DFT results

Compound, Space group, Case, Method, Remark, Result
Ti5Ge3, P6_3/mcm, "Zr(Ti) (15-fold site), site fraction 1/20", DFT-LDA, -, density of states N(E) averaged over approximately EF ± 0.4 eV 0.723 states/eV per atom
Hf2TiCN2, I4mm, "W(Ti), site fraction 1/5", DFT (PBE), -, density of states N(E) averaged over approximately EF ± 0.4 eV 0.304 states/eV per atom
MnP-type NiSi, Pnma, "Ti substituting for Ni, 1 in 16", r2SCAN meta-GGA, -, density of states N(E) averaged over approximately EF ± 0.4 eV 0.348 states/eV per atom
orthorhombic NiGe, Pnma, -, AM05, -, density of states N(E) averaged over approximately EF ± 0.4 eV 0.314 states/eV per atom
HfW3O8, C2/m, -, DFT (PBEsol), -, density of states N(E) averaged over approximately EF ± 0.4 eV 0.420 states/eV per atom
Hf2Zr2CN3, Imm2, "neutral V(Hf) (next to 2 C and 4 N), supercell of 32 atoms", DFT (PBE), -, density of states N(E) averaged over approximately EF ± 0.4 eV 0.222 states/eV per atom
Ta3S2O2, Pm, -, rSCAN, -, density of states N(E) averaged over approximately EF ± 0.4 eV 0.331 states/eV per atom
Co2PtPdSi4, Pm, -, DFT (PBE), -, density of states N(E) averaged over approximately EF ± 0.4 eV 0.274 states/eV per atom
TiMoCN, P3m1, "vanadium substituting for Mo, site fraction 1/9", DFT (PBEsol), -, density of states N(E) averaged over approximately EF ± 0.4 eV 0.651 states/eV per atom
Nb2CN, Pm, "B(C) (site 1 of 4), x_B = 12.5%", r2SCAN meta-GGA, -, density of states N(E) averaged over approximately EF ± 0.4 eV 0.336 states/eV per atom
InGaAl2Se6, R3, -, RPBE+D3, doubtful, density of states N(E) averaged over approximately EF ± 0.4 eV 0.022 states/eV per atom
RhCuAl4, I422, "Cd substituting for Al, 1 in 16", vdW-DF2, -, density of states N(E) averaged over approximately EF ± 0.4 eV 0.421 states/eV per atom
TiNiSi2, P4/mmm, "neutral Si-on-Ti antisite, 32-atom cell", DFT-LDA, -, density of states N(E) averaged over approximately EF ± 0.4 eV 0.495 states/eV per atom
SbGaSe2Te, R3m, "Bi(Sb), site fraction 1/7", DFT-LDA, -, density of states N(E) averaged over approximately EF ± 0.4 eV 0.206 states/eV per atom
MoReS2Te2, Imm2, "neutral S(Mo), supercell of 24 atoms", r2SCAN meta-GGA, -, density of states N(E) averaged over approximately EF ± 0.4 eV 0.382 states/eV per atom
alpha-SnO, -, -, optB88-vdW, -, density of states N(E) averaged over approximately EF ± 0.4 eV 0.033 states/eV per atom
HfZrTiN3, P3m1, -, LAK, -, density of states N(E) averaged over approximately EF ± 0.4 eV 0.327 states/eV per atom
SnPt2Se6, P-3m1, -, DFT-LDA, doubtful: it relaxed to a cell whose proportions differ from the given one's by over 8%, density of states N(E) averaged over approximately EF ± 0.4 eV 0.243 states/eV per atom
AgCuIn4, I422, -, r2SCAN+rVV10, -, density of states N(E) averaged over approximately EF ± 0.4 eV 0.336 states/eV per atom
HfZrTi4N6, C2/m, "neutral Hf(Ti) (site 1 of 2), supercell of 24 atoms", r2SCAN+SOC, -, density of states N(E) averaged over approximately EF ± 0.4 eV 0.366 states/eV per atom
Fe2Pt3Ni3, P4mm, "Au(Ni) (next to 4 Fe, 6 Ni and 2 Pt), x_Au = 16.7%", DFT (PBEsol), -, density of states N(E) averaged over approximately EF ± 0.4 eV 1.006 states/eV per atom; degree of spin polarisation around EF -50.03 %; cell spin magnetic moment 17.96 μB; largest on-site spin moment 3.078 μB
HfZrTi2N4, I-4m2, "neutral V(N) (next to 1 Hf, 3 Ti and 2 Zr), supercell of 32 atoms", DFT (PBE), -, density of states N(E) averaged over approximately EF ± 0.4 eV 0.422 states/eV per atom
Hf5ZrAl2N2, Cm, -, r2SCAN meta-GGA, -, density of states N(E) averaged over approximately EF ± 0.4 eV 0.453 states/eV per atom
VMo3N4, P-3m1, "neutral v(Mo) (site 1 of 2), supercell of 32 atoms", RPBE, -, density of states N(E) averaged over approximately EF ± 0.4 eV 0.453 states/eV per atom
Si5C3Ge2, Cm, -, GFN1-xTB (tight binding), doubtful: this method may have relaxed the cell to another structure than the given one, density of states N(E) averaged over approximately EF ± 0.4 eV 0.253 states/eV per atom
WTiMo2Te8, Pmm2, -, DFT-LDA, -, density of states N(E) averaged over approximately EF ± 0.4 eV 0.450 states/eV per atom
WMoGe2Si2, P4mm, "neutral Mo vacancy, 24-atom cell", DFT (PBE), -, density of states N(E) averaged over approximately EF ± 0.4 eV 0.242 states/eV per atom
CaHgAs, P-62m, -, PBE+D3, -, density of states N(E) averaged over approximately EF ± 0.4 eV 0.394 states/eV per atom
MoAl5, P-1, "Zn(Al) (next to 9 Al and 3 Mo), site fraction 1/30", DFT-LDA, -, density of states N(E) averaged over approximately EF ± 0.4 eV 0.215 states/eV per atom
VMoN2, P-3m1, "neutral vanadium-on-Mo antisite, supercell of 36 atoms", DFT (PBE), -, density of states N(E) averaged over approximately EF ± 0.4 eV 0.465 states/eV per atom
FeB-type HfSi, Pnma, "neutral V(Hf), supercell of 32 atoms", r2SCAN meta-GGA, -, density of states N(E) averaged over approximately EF ± 0.4 eV 0.338 states/eV per atom
CaF2-type CoSi2, -, "As(Si), site fraction 1/16", DFT (PBEsol), -, density of states N(E) averaged over approximately EF ± 0.4 eV 0.301 states/eV per atom